Computed values

gallium arsenide, vacancy–Sn defect pair (V$_\text{Ga}$–Sn$_\text{Ga}$), charge -2, atom: As with 2 Ga at 2.45 Å and 1 Sn at 2.59 Å, 2.1 Å from the defect; r2SCAN ΔSCF (remark: such values missed their lab check; one k-point can split like atoms by about 0.3 eV); core-level As 3d binding-energy shift (relative to the perfect crystal): -0.72 eV; initial-state part of the As 3d shift (relative to the perfect crystal): -0.65 eV; final-state (screening) part of the As 3d shift (relative to the perfect crystal): -0.07 eV
CuAu-type InGaAs$_2$, H–H defect pair (H$_\text{i}$–H$_\text{i}$), In and Ga in alternate (001) planes (the real alloy is mostly random), charge 0, atom: As with 2 Ga at 2.46 to 2.51 Å and 2 In at 2.65 Å, 2.6 Å from the defect; PBEsol ΔSCF on r2SCAN geometries (remark: such values missed their lab check; one k-point can split like atoms by about 0.3 eV); core-level As 3d binding-energy shift (relative to the perfect crystal): -0.03 eV
diamond cubic Si in Fd-3m, As on Si's site next to As on Si's site, charge 0, atom: As with 3 Si at 2.40 Å, part of the defect; HSE06 ΔSCF on r2SCAN geometries (remark: such values missed their lab check; one k-point can split like atoms by about 0.3 eV); core-level As 3d binding-energy shift (relative to As on Si's site at charge +1): -1.28 eV
coherent epitaxial film of Al$_{0.25}$Ga$_{0.75}$As on the (001) surface of GaAs, As atom (bonded to 4 Ga at 2.45 to 2.46 Å; 0.7 Å into the GaAs from the interface) in a stack; PBEsol ΔSCF on HSE06 geometries (remark: atoms' shifts narrowly missed their lab check; one small model of the interface; the alloy is an ordered stand-in); core-level As 3d binding-energy shift (relative to the mean line inside the GaAs): 0.01 eV; initial-state part of the As 3d shift (relative to the mean line inside the GaAs): 0.00 eV; final-state (screening) part of the As 3d shift (relative to the mean line inside the GaAs): 0.01 eV
Al$_2$O$_3$-covered, arsenic-terminated In$_{0.5}$Ga$_{0.5}$As(001), As atom (bonded to 1 Ga at 2.47 Å, 1 As at 2.49 Å and 1 In at 2.65 Å; 2.3 Å from the defect's centre; 1.0 Å into the In0.5Ga0.5As from the interface) at a regular As-As bond with added H (charge +1; 1.4 Å into the In0.5Ga0.5As from the interface) in a stack; r2SCAN ΔSCF on HSE06 geometries (remark: atoms' shifts narrowly missed their lab check; one small model of the interface; the alloy is an ordered stand-in); core-level As 3d binding-energy shift (relative to the mean line inside the In0.5Ga0.5As without the defect): 0.40 eV
cubic boron arsenide, H interstitial, charge -1, atom: As with 3 B at 2.06 Å, 4.0 Å from the defect; r2SCAN ΔSCF (remark: such values missed their lab check); core-level As 3d binding-energy shift (relative to the perfect crystal): -1.65 eV; initial-state part of the As 3d shift (relative to the perfect crystal): -1.58 eV; final-state (screening) part of the As 3d shift (relative to the perfect crystal): -0.07 eV
gallium nitride, vacancy–As defect pair (V$_\text{N}$–As$_\text{N}$), charge -1, atom: As with 4 Ga at 2.27 to 2.33 Å, part of the defect; PBEsol ΔSCF on r2SCAN geometries (remark: such values missed their lab check); core-level As 3d binding-energy shift (relative to As on Ga's site at charge +2): -4.95 eV
HfO2 on Ga-terminated GaAs(001), As atom (bonded to 4 Ga at 2.45 to 2.46 Å; 7.6 Å into the GaAs from the interface) in a stack; PBEsol ΔSCF on HSE06 geometries (remark: atoms' shifts narrowly missed their lab check; one small model of the interface); core-level As 3d binding-energy shift (relative to the mean line inside the GaAs): 0.00 eV; initial-state part of the As 3d shift (relative to the mean line inside the GaAs): 0.00 eV; final-state (screening) part of the As 3d shift (relative to the mean line inside the GaAs): 0.00 eV